Formula, Symmetry, Case, Functional, Remark, Result
TaC, No. 225, "Sc solute, chemical-potential range limited by precipitation of the pure elements or by vacancies forming spontaneously, without other compounds as competing phases", PBEsol on r²SCAN geometries, the same calculation in r2SCAN missed its lab check; this route is in doubt, "equilibrium activation energy for diffusion by the Ta vacancy mechanism, relative to its most stable site (Ta-rich limit) 9.21 eV; equilibrium activation energy Q for diffusion via Ta vacancies in the C-rich limit, measured from its lowest-energy site 8.78 eV"
TaN, No. 187, "Sc solute, chemical-potential range limited by precipitation of the pure elements or by vacancies forming spontaneously, without other compounds as competing phases", r2SCAN, this method missed its lab check, "equilibrium activation energy for diffusion by the Ta vacancy mechanism, relative to its most stable site (Ta-rich limit) 6.96 eV; equilibrium activation energy Q for diffusion via Ta vacancies in the N-rich limit, measured from its lowest-energy site 4.30 eV"
Ta₂N, No. 162, "In solute, chemical-potential range limited by precipitation of the pure elements or by vacancies forming spontaneously, without other compounds as competing phases", RPBE on r²SCAN geometries, the same calculation in r2SCAN missed its lab check, "equilibrium activation energy for diffusion by the Ta vacancy mechanism, relative to its most stable site (Ta-rich limit) 5.58 eV; equilibrium activation energy Q for diffusion via Ta vacancies in the N-rich limit, measured from its lowest-energy site 4.40 eV"